r2SCAN+U predicts that Ni3(AsO4)2 [P-1] (at a temperature of 600 K) has a median phonon mean free path for heat conduction of 6.1 nm, a κ-weighted median phonon speed of 3.2 km s⁻¹ and a median relaxation time of heat-carrying phonons of 1.8 ps.

r²SCAN predicts that the lanthanum scandium oxide La3ScO6 [Cmc21] (at a temperature of 600 K) has a median phonon mean free path for heat conduction of 14 nm, a κ-weighted median phonon speed of 2.6 km s⁻¹ and a median relaxation time of heat-carrying phonons of 4.6 ps.

r²SCAN predicts that spinel MgSc2S4 (at a temperature of 300 K) has a median phonon mean free path for heat conduction of 130 nm, a κ-weighted median phonon speed of 3.2 km s⁻¹ and a median relaxation time of heat-carrying phonons of 27 ps.

r²SCAN gives PdCuAsO [P4/nmm] (at a temperature of 300 K) a median phonon mean free path for heat conduction of 11 nm, a κ-weighted median phonon speed of 2.6 km s⁻¹ and a median relaxation time of heat-carrying phonons of 4.5 ps.